First-principles data

With r²SCAN+D3(BJ), we obtain for SiPH6F (space group R3m, no. 160) a volume of 13.8 Å³/atom. With GGA-PBEsol, we obtain for Mn2Co3Si (space group P63/mmc, no. 194) a volume of 11.3 Å³/atom. Calculations on SrBiCuS2Se (space group Cmcm, no. 63) with SCAN0 yield a calculated band gap of 2.98 eV. With r²SCAN, we obtain for Cd2Zr3O8 (space group C2/m, no. 12) a formation energy of -2.91 eV/atom. With r²SCAN, we obtain for Mo4AlRuN2 (space group P-6m2, no. 187) (uniaxial [11-20] strain of -1.5%) a volume of 12.6 Å³/atom. With EV93, we obtain for Ti2Nb2MoNi (space group P4mm, no. 99) (under biaxial strain of +1.5% in the (110) plane) a density of states within about 0.2 eV of the Fermi level of 1.055 states/eV per atom. Calculations on In2BiS (space group R-3m) with HSEsol yield a calculated band gap of 0.00 eV. With HSE, we obtain for ordered Mg0.375Hg0.625S (space group R3m, no. 160) (P = 3 GPa) a calculated band gap of 1.38 eV. Calculations on A15 Nb3Sn (under biaxial strain of +2% in the (001) plane) with r²SCAN yield a density of states within about 0.2 eV of the Fermi level of 1.153 states/eV per atom and a mean in-plane stress, positive in tension of 4.702 GPa. With r²SCAN+rVV10, we obtain for ZrCoSi (space group Pnma) a volume of 14.5 Å³/atom. Calculations on Mo2RhCo (space group P4/mmm, no. 123) with RPA@r²SCAN yield a formation energy of -0.03 eV/atom. With r²SCAN+D3(BJ), we obtain for AuS (space group C2/m) a shortest distance from Au to another atom of 2.296 Å. With TM, we obtain for CaO6Cl2 (space group C2/c) a calculated band gap of 4.91 eV. Calculations on trirutile Ta2VO6 ((001) plane strained biaxially by +3%, remaining dimensions unchanged) with HSE (remark: not the ground state) yield a calculated band gap of 1.20 eV. With MACE-MPA-0+D3(BJ) (machine-learned potential), we obtain for Cd2Sn2PSb3 (space group C2) (-2.4% biaxial strain in the (001) plane) an energy relative to the unstrained cell of 4.774 meV/atom and a mean in-plane stress, positive in tension of -0.970 GPa. Calculations on Ag2HgSnTe4 (space group Pmm2, no. 25) with TASK yield a density of states within about 0.4 eV of the Fermi level of 0.139 states/eV per atom. Calculations on C12H8N2Te4 (space group P-1, no. 2) (P = 1 GPa) with r²SCAN+D3(BJ) yield a longest distance from Te to its first shell of neighbours of 2.060 Å and a change in volume of -4.856 %. With SCAN+rVV10, we obtain for Rb2AgLuF6 (space group Fm-3m, no. 225) an electron effective mass of 0.50 m_e. Calculations on CaCu2Sn2 (space group C2/m, no. 12) with SevenNet-0 (machine-learned potential) yield a bulk modulus of 58 GPa. Calculations on CoNiCu3 (space group Imm2) (at 5 GPa) with SevenNet-0 (machine-learned potential) yield a volume of 11.1 Å³/atom. With GW (G0W0 from PBEsol), we obtain for Ge2S3H2 (space group R-3, no. 148) a calculated smallest direct gap of 4.288 eV. Calculations on Mg4In4Sn (space group Cm, no. 8) with PET-OMAD-S (machine-learned potential) (remark: without LO-TO splitting) yield a highest zone-center phonon of 198 cm-1. With r²SCAN, we obtain for Li3SbTe4 (space group Cmmm) a density of states within about 0.2 eV of the Fermi level of 0.208 states/eV per atom. Calculations on InScGe2O7 (space group C2) (on the lattice of YScGe2O7) with MACE-MPA-0+D3(BJ) (machine-learned potential) yield a bulk modulus of 122 GPa.